1. WMoTeSe3 in P3m1: r2SCAN+rVV10 m<sub>h</sub>* (ab plane) 0.61 m_e
2. η-Fe<sub>3</sub>W<sub>3</sub>N: r2SCAN cell volume per atom 12.3 Å^3/atom
3. Ag<sub>7</sub>Mg<sub>12</sub>La<sub>2</sub> in P-6, hexagonal: r2SCAN formation energy per atom -0.18 eV per atom
4. AgAu<sub>2</sub>Sb in Pmc2<sub>1</sub>, orthorhombic, Sb-121 Moessbauer spectrometry: r2SCAN Sb Mössbauer isomer shift with respect to InSb -2.36 mm/s, Sb quadrupole coupling constant 1.35 mm/s, electric field gradient V<sub>zz</sub> at Sb -3.08 ×10²¹ V/m², (V<sub>xx</sub> − V<sub>yy</sub>)/V<sub>zz</sub> at the Sb site 0.65
5. PaCuRbTe<sub>4</sub> in P2<sub>1</sub>/m, monoclinic: r2SCAN+rVV10 average Rb Bader charge 0.79 e, average Cu Bader charge 0.13 e, average Pa Bader charge 1.86 e, average Te Bader charge -0.69 e
6. Zn<sub>8</sub>LaCa<sub>3</sub> in P3m1, trigonal: r2SCAN real permittivity ε′ at 633 nm -13, imaginary permittivity ε″ at 633 nm 19
7. ScAuGe in P-62m: r2SCAN Sc 3d PDOS per atom integrated over occupied states 1.9, occupied Sc 3d band center relative to the Fermi level -2.43 eV, Au 5d PDOS per atom integrated over occupied states 9.6, occupied Au 5d band center relative to the Fermi level -5.57 eV, Ge 4s PDOS per atom integrated over occupied states 1.5, occupied Ge 4s band center relative to the Fermi level -9.38 eV
8. CrTi<sub>3</sub>P<sub>6</sub>O<sub>24</sub> in R3, rhombohedral: r2SCAN shear modulus G 40.3 GPa, Young modulus 97.3 GPa, ν 0.21, calculated density 2.87 g cm⁻³, bulk modulus B 54.5 GPa, A<sub>U</sub> 1.1
9. SrTl2 in P63/mmc: r2SCAN Tl 6s PDOS per atom integrated over occupied states 1.4, occupied Tl 6s band center relative to the Fermi level -6.89 eV, Tl 6p PDOS per atom integrated over occupied states 2.3, occupied Tl 6p band center relative to the Fermi level -2.38 eV
10. PtAsBr in P4<sub>2</sub>/mmc, tetragonal: r2SCAN+rVV10 Br 4p PDOS per atom integrated over occupied states 5.4, occupied Br 4p band center relative to the Fermi level -2.75 eV
11. AgTlS in Pnma, orthorhombic: r2SCAN VB1–VB2 splitting 0.06 eV
12. V<sub>4</sub>NaO<sub>8</sub> in Cm, monoclinic: r2SCAN+U shortest V–O distance 1.82 Å, shortest Na–O distance 2.46 Å
13. Ba<sub>2</sub>RbCl<sub>5</sub> in Immm, orthorhombic: HSE06 calculated band gap 5.77 eV
14. Lu<sub>2</sub>S<sub>3</sub> in Pnma, orthorhombic: r2SCAN electron effective mass along [010] 0.34 m_e, conduction-band effective mass along c 0.49 m_e, m<sub>e</sub>* along a 0.56 m_e
15. YInTe2 in P3m1: r2SCAN+rVV10 shortest Y–Te distance 3.01 Å, shortest In–Te distance 3.23 Å
16. PuAgNaBr<sub>5</sub> in C2/c, monoclinic: r2SCAN+U shortest Ag–Br distance 2.68 Å, shortest Na–Br distance 2.85 Å, shortest Pu–Br distance 2.87 Å